MnSn2O2Cl2 [C2/m, monoclinic], spins up-up-down / PBEsol+SOC / net moment: 0.24 μB per atom
L12 FePt3 [Pm-3m, cubic], +1.6% uniaxial strain along [111] / MACE-MPA-0 (machine-learned potential) (remark: not the ground state) / energy relative to the unstrained cell: 3.588 meV/atom / uniaxial stress, positive in tension: 4.750 GPa
C6H8N2 [P21/c, monoclinic] / HSE06+D3(BJ) / calculated band gap: 4.04 eV
In3PAsSb [Pm, monoclinic], +1% biaxial strain in the (001) plane / mBJ / calculated smallest direct gap: 0.201 eV
La2Au6Al [P-3m1] / r²SCAN+rVV10+SOC (remark: doubtful) / density of states within about 0.2 eV of the Fermi level: 0.411 states/eV per atom
Y3CuSe6 [P-1, triclinic], +2% uniaxial strain along [001] / optB88-vdW / calculated band gap: 0.00 eV
VSn2S4Se2 [Cm, monoclinic], spins alternating (010) planes / r²SCAN+D3(BJ) / volume: 22.9 Å³ per atom
teepleite (Na2H4BO4Cl) / hybrid DFT (HSE06) / calculated smallest direct gap: 6.692 eV